Task: estimate the transition-state theory on optB88-vdW//r2SCAN+rVV10 (no better than guessing on published processes) result for the initial uptake of tricarbonyl(trimethylenemethane)ruthenium after the inhibitor methanethiol (100 Pa; a full layer wherever it stays) on bare TiN(100) versus amorphous SiO<sub>2</sub> with 4.1 OH per nm² (precursor at 10 Pa) (remark: r2SCAN+rVV10 missed its lab check on sticking probabilities; first steps on ideal surfaces, not a film's selectivity; one patch of a glass that a learned potential made; the limits are for a further step that takes 1 s or no time; the reference surface relaxed to a lower form; the slab has a lower form; this approach missed its lab check on selectivity; uptake on TiN(100) is rough).
Answer: lower bound on log10 of the TiN(100):SiO<sub>2</sub> uptake-rate ratio at 150 °C -17.2, lower bound on log10 of the TiN(100):SiO<sub>2</sub> uptake-rate ratio at 250 °C -14.2, lower bound on log10 of the TiN(100):SiO<sub>2</sub> uptake-rate ratio at 350 °C -12.0, upper limit of the common logarithm of the ratio of the uptake rate on the (100) surface of TiN to that on SiO<sub>2</sub> at 150 °C -14.3, upper limit of the common logarithm of the ratio of the uptake rate on the (100) surface of TiN to that on SiO<sub>2</sub> at 250 °C -9.6 and upper limit of the common logarithm of the ratio of the uptake rate on the (100) surface of TiN to that on SiO<sub>2</sub> at 350 °C -6.1